Computed values

| formula | symmetry | system | theory | remark | average electron effective mass [m0] |
|---|---|---|---|---|---|
| orthorhombic BiNbO₄ (bismuth niobium oxide) | Cmc2₁ | - | HLE17 | doubtful | 1.08 |
| rhombohedral HfS₂ (hafnium sulfide) | R-3m | - | WC | - | 0.51 |
| SrTe3 | P-421m | - | r2SCAN | - | 0.37 |
| tetragonal K₂TiBrCl₅ | I4mm | - | r2SCAN | doubtful | 2.37 |
| rhombohedral Ag₆Te₂Se₆BrCl | R3m | - | r2SCAN | - | 0.24 |
| rhombohedral Ge₂AlTaO₆ | R3 | - | LDA (VWN) | - | 1.70 |
| monoclinic Cs₂BaCd₂Te₄ (cesium barium cadmium telluride) | C2/m | - | SCAN+rVV10 | - | 0.24 |
| K2AuIBr4 | C2/m | - | mBEEF | doubtful | 0.21 |
| orthorhombic CsTl₄I₅ (cesium thallium iodide) | Immm | - | r2SCAN | - | 0.53 |
| Y2TaNbN4O2 | C2 | - | vdW-DF2 | - | 0.60 |
| rhombohedral Ba₂AuO₂I | R-3m | - | BEEF-vdW | - | 0.70 |
| NbS2F2 | P-1 | - | HISS | - | 2.19 |
| tetragonal B₂NP | P-4m2 | - | PBEsol+D3(BJ) | - | 0.32 |
| monoclinic SrMg₅Se₅S | Cm | - | PBEsol | doubtful | 0.16 |
| orthorhombic NaCN₄H₃O | Pmma | 2D slab, 1 layer | r²SCAN+D3(BJ) | doubtful | 1.13 |
| Ga4BAs3Sb2 | R3m | - | HISS | - | 0.10 |
| triclinic Na₈Mo₂N₄S₃O | P1 | - | r2SCAN | doubtful | 3.02 |
| CdZn3Se3Te | R3m | - | TASK | - | 0.16 |
| rhombohedral MgS₂C₂O₆F₆ | R-3 | - | vdW-DF2 | - | 0.96 |
| monoclinic NaTaOCl₄ | C2/m | - | r²SCAN+D3(BJ) | - | 1.21 |
| rhombohedral HfSeHBr | R3m | 2D slab, 1 layer | HISS+SOC | - | 1.31 |
| hexagonal AuCuGa₂O₄ (gold copper gallium oxide) | P-6m2 | - | mBEEF | - | 0.44 |
| triclinic CaSbO₄ | P-1 | - | PBEsol | - | 0.79 |
| rhombohedral MgBi₂Te₄ (magnesium bismuth telluride) | R-3m | - | rVV10 | - | 0.11 |
| monoclinic Ca₂MgHg₃O₆ (calcium magnesium mercury oxide) | C2/m | - | r2SCAN | - | 0.55 |
| InAlGa2P2Sb2 | P1 | - | HSE06 | doubtful | 0.10 |
| orthorhombic ScOBr | Pmmn | - | LDA | - | 1.51 |
| monoclinic GeC₇ | Cm | - | r2SCAN | doubtful | 0.41 |
| monoclinic MgGa₂Se₃Te | C2 | - | TASK | - | 0.37 |
| trigonal Sr₅PbTe₆ (strontium lead telluride) | P-31m | - | N12 | - | 0.79 |
| monoclinic HfSn₄S₉Se | Cm | 2D slab, 1 layer | rVV10 | - | 0.86 |
| hexagonal PbO (lead oxide) | P6₃mc | - | HSE06 | - | 0.52 |